rev-vdW-DF2 gives the reaction HN(CH3)2* → N(CH3)2* + H* on Si-terminated ZrSi2(021) (axes c < a < b) (remark: this method missed its lab check) an activation energy from the adsorbed reactant of 0.77 eV and an ETS relative to the gas-phase reactant of -0.29 eV.

harmonic transition-state theory on RPBE//rev-vdW-DF2 predicts that SiHCl_ads → SiCl_ads + H_ads on silicon-terminated tetragonal MoSi2(112) (remark: the barrier may be too low, as DFT didn't follow the whole path) has a 200 °C forward rate constant, log10(k/s⁻¹) of 6.5, a 300 °C forward rate constant, log10(k/s⁻¹) of 7.6 and a 400 °C forward rate constant, log10(k/s⁻¹) of 8.4.

r2SCAN molecular dynamics gives one impact of a neutral 15 eV Ar atom on fluorinated m-HfO2(-111) slab with F coverage of 18.3 nm⁻² (incident along the normal, aimed at a point 0.1 Å from the middle of the widest gap between the top atoms, on a line that passes 1.73 Å from F 1.0 Å above the top and 1.85 Å from F 0.3 Å above the top, slab at 0 K) (remark: not checked against measurements; one trajectory, not a mean) an Ar reflection angle (from the surface normal) of 17 deg and a lab-frame scattering angle of reflected Ar w.r.t. its incident direction of 163 deg.

harmonic transition-state theory on RPBE//rev-vdW-DF2 gives the reaction Al(CH3)3F* → Al(CH3)3* + F* on W(110) (remark: a pose with a barely broken bond is lower; only an estimate, as no saddle converged) a 200 °C forward rate constant, log10(k/s⁻¹) of 11.6, a 300 °C forward rate constant, log10(k/s⁻¹) of 11.9 and a 400 °C forward rate constant, log10(k/s⁻¹) of 12.0.

r2SCAN+rVV10 predicts that a gain peak (mostly the Si-O stretch of O bonded to Hf and Si) in the infrared difference spectrum (after less before, reacting groups only, field normal to the surface, 20 cm-1 line width) of the step O-H* + HfCp(NMe2)3 → O-Hf(C5H5)(NMe2)2* + HNMe2 on OH-terminated α-cristobalite SiO2(101) with 4.9 single Si-OH groups per nm² (computational cell 1.6 nm² in area) (remark: such values missed their lab check in r2SCAN+rVV10; the product may have lower forms) has a harmonic wavenumber of 1057 cm-1.

r2SCAN-D4//ωB97X-D3(BJ) predicts that gaseous TiCl2Br⁻ (triplet, anion of: bromodichlorotitanium) (remark: the singlet is spin-contaminated, so the true gap is probably about twice this) has a S–T gap E_singlet − E_triplet (without ZPVE) of 0.26 eV.

RPBE//r2SCAN+rVV10 predicts that the reaction SiMe3Cl → SiMe3* + Cl* (SiMe3Cl = chlorotrimethylsilane) on Ru(0001) (clean surface) (1.01 nm² of surface per supercell) (remark: r2SCAN+rVV10 missed its lab check on barriers) has a surface reaction barrier starting from the adsorbed state of 0.91 eV and a saddle-point energy relative to the isolated reactants of 1.25 eV.

RPBE predicts that substitutional platinum on the silicon site (Pt_Si) in TiSi2 in Cmcm, No. 63 (Wyckoff 4c site of Si, shortest interatomic distance 2.51 Å (to Si)) (remark: not checked against measurements) has a formation energy relative to the most stable Pt site in the extreme Ti-rich limit, where a native defect has zero formation energy of 0.00 eV, a formation energy relative to the most stable Pt site in the extreme Si-rich limit, where a native defect has zero formation energy of 0.00 eV and a ΔEf relative to the most stable Pt site (midpoint chemical potentials) of 0.00 eV.